First-principles data

Task: estimate the r²SCAN+D3(BJ) result for Ti₃S₅Se (R3, #146) (on the lattice of Hf3S5Se).
Answer: lowest optical phonon at the zone centre (negative if imaginary) -29.81 cm⁻¹

Q: What does PBEsol give for AuLaO₂ (R3̄m, #166)?
A: The lowest optical phonon at the zone centre (negative if imaginary) is 82.85 cm⁻¹, the mean electronic relative permittivity is 5.239, the long-wavelength refractive index (mean over directions) is 2.289 and the birefringence (extraordinary less ordinary index) is -0.032.

Task: estimate the PBEsol result for PdLa₂Mg₂ (I4/mmm, #139) (+3% biaxial strain in the (001) plane).
Answer: lowest optical phonon at the zone centre (negative if imaginary) 48.40 cm⁻¹

Q: What does PBEsol give for Sc₃CuN₂S₂ (P4̄m2, #115)?
A: The lowest optical phonon at the zone centre (negative if imaginary) is 56.91 cm⁻¹.

Q: What does HSE06 give for Cu₂Ca₂SiGe (P6̄m2, #187) (remark: doubtful: it relaxed to a cell whose proportions differ from the given one's by over 8%)?
A: The lowest optical phonon at the zone centre (negative if imaginary) is 78.44 cm⁻¹.

Q: What does HSE06 give for GeSi5C2 (Amm2) (at 1.5 GPa)?
A: The lowest optical phonon at the zone centre (negative if imaginary) is 86.03 cm⁻¹.

Q: What does LDA give for AlZn₂CaSi (I4̄m2, #119)?
A: The lowest optical phonon at the zone centre (negative if imaginary) is 103.7 cm⁻¹.

Task: estimate the PBEsol result for GaAgMgSe₃ (Cm, #8).
Answer: lowest optical phonon at the zone centre (negative if imaginary) 33.04 cm⁻¹

Task: estimate the r²SCAN result for strontium nickelate (P6₃mc, #186).
Answer: lowest optical phonon at the zone centre (negative if imaginary) 73.25 cm⁻¹

Task: estimate the PBEsol result for AlCs₂H₅ (P4/mmm, #123).
Answer: lowest optical phonon at the zone centre (negative if imaginary) 54.20 cm⁻¹, mean electronic relative permittivity 3.437, long-wavelength refractive index (mean over directions) 1.854 and birefringence (extraordinary less ordinary index) 0.146

Q: What does rVV10 give for laitakarite (Bi₄Se₃) (+2% biaxial strain in the (0001) plane)?
A: The lowest optical phonon at the zone centre (negative if imaginary) is 25.02 cm⁻¹.

Task: estimate the PBEsol result for Sn₂Co₂Ge (P3̄m1, #164) (on the lattice of Co2Al2Ge).
Answer: lowest optical phonon at the zone centre (negative if imaginary) 157.1 cm⁻¹

Task: estimate the PET-MAD-S 1.6+D3(BJ) (machine-learned potential) result for LiGeP (P3m1).
Answer: lowest optical phonon at the zone centre (negative if imaginary) 134.0 cm⁻¹

Q: What does PBEsol give for CoRuZrSc (P4mm, #99) (-2.4% biaxial strain in the (100) plane)?
A: The lowest optical phonon at the zone centre (negative if imaginary) is 118.6 cm⁻¹.

Q: What does r²SCAN give for Al₅PAsSb₃ (R3m, #160)?
A: The lowest optical phonon at the zone centre (negative if imaginary) is 43.02 cm⁻¹.

Task: estimate the PBEsol result for Na2ThAs2 (P-3m1) (+2.4% biaxial strain in the (11-20) plane).
Answer: lowest optical phonon at the zone centre (negative if imaginary) 97.85 cm⁻¹

Q: What does PET-OMat-S+D3(BJ) (machine-learned potential) give for chalcopyrite zinc tin arsenide?
A: The lowest optical phonon at the zone centre (negative if imaginary) is 52.31 cm⁻¹.

Task: estimate the r²SCAN result for NiSc₂Mg₂ (I4/mmm, #139) (+2% biaxial strain in the (001) plane, other dimensions held).
Answer: lowest optical phonon at the zone centre (negative if imaginary) 111.0 cm⁻¹

Task: estimate the rigid-ion Morse (force field) result for ZrSrGe₂O₇ (C2, #5).
Answer: lowest optical phonon at the zone centre (negative if imaginary) 34.65 cm⁻¹

Task: estimate the HISS result for SnAuSb₂ (Cmmm, #65).
Answer: lowest optical phonon at the zone centre (negative if imaginary) -53.03 cm⁻¹

Task: estimate the PBEsol result for CoSi2 (I4/mcm).
Answer: lowest optical phonon at the zone centre (negative if imaginary) 175.3 cm⁻¹

Q: What does r²SCAN give for TiO2 (Pmn21) (on the lattice of HfO2)?
A: The lowest optical phonon at the zone centre (negative if imaginary) is -176.2 cm⁻¹, the mean electronic relative permittivity is 7.374 and the long-wavelength refractive index (mean over directions) is 2.716.
Measurements on unstrained TiO2 (phase not stated) find a refractive index of 2.584 (single crystal). Measurements on unstrained TiO2 (rutile, P42/mnm) find an electronic permittivity of 7 (single crystal, direction not clearly stated).

Task: estimate the PBEsol result for Ta2InAl (I-4m2).
Answer: lowest optical phonon at the zone centre (negative if imaginary) 92.08 cm⁻¹, resistivity from phonons at 300 K (in the basal plane) 50.90 μΩ cm, resistivity from phonons at 300 K (along c) 22.05 μΩ cm, electron-phonon coupling constant λ 0.548 and electrons' mean free path at 300 K 4.044 nm

Q: What does PBEsol give for GaNiSrBa (R3m, #160) (at 2 GPa)?
A: The lowest optical phonon at the zone centre (negative if imaginary) is 56.80 cm⁻¹.